MnO(OH) (Cm) | r2SCAN+U | density: 3.92 g/cm^3 | E_hull (compound itself excluded from the hull): 30 meV per atom [experiment: MnO(OH) (manganite, P21/c): density = 4.5 g/cm³]
Fe2Hf3Ta2O13 (C2/m) | DFT-PBE | density: 7.50 g/cm^3 | E_hull (compound itself excluded from the hull): 98 meV per atom | cohesive energy (E_coh): 6.97 eV atom⁻¹
CuAgTl2Te2 (P21/m, #11) | r2SCAN+rVV10 | density: 8.95 g/cm^3 | E_hull (compound itself excluded from the hull): 25 meV per atom | cohesive energy (E_coh): 3.04 eV atom⁻¹
AgSO4 (P-1) | TASK | theoretical band gap: 0.66 eV
marcasite FeS2 | DFT-PBE | ΔHf: -0.53 eV atom⁻¹ [experiment: formation enthalpy = -169.4 kJ/mol (marcasite, 298 K)]
Ge2SiO6 (P42/mnm, #136) | r2SCAN+rVV10 | bulk modulus B: 278 GPa
CaGeB3 (C2/m, #12) | DFT-PBE | density: 3.59 g/cm^3 | cohesive energy (E_coh): 5.25 eV atom⁻¹ | density of states at the Fermi level: 0.08 per eV per atom
CoCrN2 (Pna21) | DFT-r2SCAN | volume per atom: 10.6 A^3/atom
BeNi4V (P4/nmm, #129) | DFT-r2SCAN | bulk modulus B: 226 GPa
Ag3PO4 (Cm, #8) | mBJ | theoretical Eg^dir − Eg (mBJ): 0.34 eV
Sr2AsH (R-3m, #166) | DFT-PBE | volume per atom: 28.0 A^3/atom
AuTlCl2 (Cmme, #67) | DFT-r2SCAN | theoretical band gap: 1.54 eV
FeAgLiF6 (Pc, #7) | DFT-r2SCAN | density: 4.31 g/cm^3 | E_hull (compound itself excluded from the hull): 24 meV per atom | cohesive energy (E_coh): 3.89 eV atom⁻¹
AuV3C (Cmcm, #63) | DFT-r2SCAN | volume per atom: 12.7 A^3/atom
CsMnF4 (Pmma) | r2SCAN+U | density: 4.39 g/cm^3
MoV2I6 (P-31m, #162) | r2SCAN+U+rVV10 | ΔHf: -0.56 eV atom⁻¹
HgAgTi2 (P4/mmm, #123) | optB86b-vdW (remark: the magnetic order is undecided) | total magnetic moment per atom: 0.03 μB per atom
MoB3 (P-6m2, #187) | DFT-PBEsol | volume per atom: 8.6 A^3/atom
SrZnSbAs (Pnma) | DFT-r2SCAN | theoretical band gap: 0.00 eV
AgCsI3 (I4/mmm, #139) | DFT-r2SCAN | volume per atom: 41.4 A^3/atom
Sc6Be7Si5 (P-62m) | DFT-PBE | theoretical band gap: 0.00 eV
OsFeMg2O6 (R3, #146) | DFT-r2SCAN | density: 6.21 g/cm^3 | cohesive energy (E_coh): 5.32 eV atom⁻¹
Ni(NH3)2Br2 (C2/m) | r2SCAN+rVV10 | volume per atom: 11.6 A^3/atom
Mo2NiO7 (P21, #4) | DFT-PBE | ΔHf: -1.70 eV atom⁻¹
Sc2Te (P-3m1, #164) | DFT-PBE | density: 4.57 g/cm^3 | E_hull (compound itself excluded from the hull): 220 meV per atom | cohesive energy (E_coh): 4.15 eV atom⁻¹ | density of states at the Fermi level: 1.13 per eV per atom
RbKFe2O4 (P21) | DFT-r2SCAN | theoretical band gap: 2.73 eV
thorutite (Ti2ThO6) | DD-r2SCANH with spin-orbit coupling | excess of the smallest direct bandgap over the fundamental bandgap at the DD-r2SCANH level: 0.23 eV
ZrYN (R3m, #160), spin polarization neglected | rev-vdW-DF2 | density: 5.93 g/cm^3 | density of states at the Fermi level: 0.549 per eV per atom
Co2U3Si7 (Cmmm, #65) | the free ion's multiplets | effective magnetic moment of the free f ion at 300 K: 3.7 μB
Pb2KI5 (I4/mcm, #140) | r2SCAN+rVV10 | total magnetic moment per atom: 0.00 μB per atom
CuScC (F-43m, #216) | DFT-r2SCAN | ΔHf: -0.22 eV atom⁻¹
Rb3(OH)3·2H2O (Pm, #6) | a switching path (energies and Berry phases in r2SCAN+rVV10) | intrinsic coercive field: 67.8 MV/cm